First-principles data

According to GGA-PBE, hexagonal Na$_2$Be$_3$S$_4$ (P$\bar{6}$m2, No. 187) has an energy of formation of -0.92 eV/atom.
At the GGA-PBE level, rhombohedral Ti$_2$NbRu$_4$Al (R$\bar{3}$m, No. 166) shows a lattice constant a of 4.362 Å, a lattice constant c of 21.44 Å, a density of 8.742 g/cm³, a mean distance to the nearest neighbour of 2.636 Å, a shortest distance from Nb to its first shell of neighbours of 2.655 Å and a longest distance from Nb to its first shell of neighbours of 2.669 Å.
At the GGA-PBE level, a freestanding sheet of ordered W$_{0.5}$Mo$_{0.5}$O$_3$ (ε$_{biax}$ = +1.2% in plane) (remark: doubtful) shows a shortest distance from W to its first shell of neighbours of 1.689 Å.
According to rev-vdW-DF2, SnGeSSe (P21/m) (-1.5% biaxial strain in the (001) plane) has a volume of 23.5 Å³/atom.
According to WC, fcc Ti has a bulk modulus of 118 GPa. Experiment gives Ti (P63/mmc) a bulk modulus of 110 GPa (commercial purity).
According to GGA-PBEsol, L12 Ni$_3$Al has a volume of 10.9 Å³/atom.
According to EAM (force field), orthorhombic Co$_3$Cu (Pmmm, No. 47) has a bulk modulus of 165 GPa.
At the GGA-PBEsol level, natrite (Na$_2$CO$_3$) (-1.5% equibiaxial strain in (001)) shows an energy relative to the unstrained cell of 1.901 meV/atom and a mean in-plane stress, positive in tension of -1.774 GPa.
According to GGA-PBEsol, cubic RbPbBr3 (Pm-3m) has a calculated smallest direct gap of 1.440 eV.
At the GGA-PBEsol level, monoclinic TiNbMo$_2$N$_4$ (Cm, No. 8) (4.5 GPa) shows a density of states within about 0.2 eV of the Fermi level of 0.439 states/eV per atom.
According to SevenNet-l3i5 (machine-learned potential), orthorhombic TiNbO$_4$ (Cmmm, No. 65) ([001]–[010] shear strain: +3%) has an energy relative to the unstrained cell of 2.780 meV/atom and a shear stress of 2.575 GPa.
According to GGA-PBEsol, HgZn3S4 (P3m1) has a calculated band gap of 0.66 eV.
At the GGA-PBE level, ZrNb5N6 (R32) (at 6 GPa) shows a density of states within about 0.4 eV of the Fermi level of 0.292 states/eV per atom.
At the rSCAN level, a freestanding sheet of ordered In$_{0.5}$Ga$_{0.5}$Se (ε$_{biax}$ = +4.8% in plane) shows an energy relative to the unstrained cell of 36.20 meV/atom and a mean in-plane stress, positive in tension of 3.296 N/m.
According to LAK, a freestanding sheet of GeSb$_2$STe$_3$ (remark: doubtful) has an electron affinity of 4.51 eV.
According to optB86b-vdW, monoclinic NbMoS$_2$Se$_2$ (Pm, No. 6) (remark: doubtful: it includes the strain energy of another functional's geometry) has an energy of formation of -0.94 eV/atom.
At the r2SCAN+rVV10 level, rhombohedral PbSiCSn (R3m, No. 160) ([1$\bar{1}$00]–[0001] shear strain: +2.25%) shows a mean distance to the nearest neighbour of 2.229 Å, a shortest distance from C to its first shell of neighbours of 1.904 Å and a longest distance from C to its first shell of neighbours of 1.905 Å.
According to Stillinger-Weber (force field), tetragonal ordered CdSe$_{0.5}$S$_{0.5}$ (P$\bar{4}$m2, No. 115) (under uniaxial strain of +1% in the [100] direction) has a lowest optical phonon at the zone centre (negative if imaginary) of 117.2 cm⁻¹.
At the RPBE level, tetragonal Sb$_2$S$_2$Te (I4/mmm, No. 139) (3 GPa) (remark: doubtful) shows a density of states within about 0.2 eV of the Fermi level of 0.119 states/eV per atom.
At the MACE-MPA-0 (machine-learned potential) level, trigonal Al$_3$P$_2$As (P3m1, No. 156) (-1.6% equibiaxial strain in (0001)) shows a volume of 21.0 Å³/atom.
At the r²SCAN level, trigonal TiMoS$_3$Se (P3m1, No. 156) (remark: doubtful) shows a density of states within about 0.2 eV of the Fermi level of 0.223 states/eV per atom.
According to MACE-MPA-0 (machine-learned potential), strontiofluorite (SrF$_2$) (biaxially strained by +1.6% in the (110) plane, cell otherwise fixed) has an energy relative to the unstrained cell of 3.875 meV/atom and a mean in-plane stress, positive in tension of 2.196 GPa.
According to DFT-LDA, trigonal AuSb$_2$GaTe$_5$ (P$\bar{3}$m1, No. 164) (P$\bar{3}$m1 ordering, 33% unlike pairs) (remark: doubtful: it includes the strain energy of another functional's geometry) has an energy of formation of -0.06 eV/atom.
At the HSE06@PBE level, a freestanding sheet of GaS (ε$_{biax}$ = -1.5% in plane) shows an electron affinity of 3.29 eV.
According to GGA-PBEsol, a freestanding sheet of ordered MoSe$_{0.5}$S$_{1.5}$ (+0.8% uniaxial strain along the shortest lattice vector) has a hole mass (harmonic mean over directions) of 0.586 m_e, an energy relative to the unstrained cell of 0.631 meV/atom and a uniaxial stress, positive in tension of 0.990 N/m.
At the r²SCAN level, trigonal TiTaWCo$_9$ (P3m1, No. 156) (under uniaxial strain of +1.2% in the [0001] direction) shows a volume of 11.4 Å³/atom.
According to PBE+D3(BJ), trigonal WReSSe$_3$ (P3m1, No. 156) has a density of states within about 0.2 eV of the Fermi level of 0.473 states/eV per atom.
According to rSCAN, TaNbO5 (I4mm) has a calculated smallest direct gap of 1.675 eV.
At the PET-OMat-S+D3(BJ) (machine-learned potential) level, trigonal Pb$_2$CaI$_6$ (P3m1, No. 156) (+1.5% equibiaxial strain in (0001)) shows an energy relative to the unstrained cell of 1.565 meV/atom and a mean in-plane stress, positive in tension of 0.401 GPa.
According to r²SCAN, tetragonal Ba$_2$ZrTiO$_6$ (P4/mmm, No. 123) (under uniaxial strain of -1% in the [001] direction) has a volume of 13.7 Å³/atom.
At the r2SCAN+D3(BJ) level, rhombohedral ordered GaSe$_{0.5}$S$_{0.5}$ (R3m, No. 160) ([1$\bar{1}$00]–[0001] shear strain: +1.12%) shows a calculated smallest direct gap of 1.754 eV.
At the GGA-PBE level, orthorhombic Cs$_2$PbSnI$_6$ (Pmc2$_1$, No. 26) (remark: doubtful: the k-points may have missed a band edge, or a crossing of bands) shows a hole mass (harmonic mean over directions) of 0.761 m_e.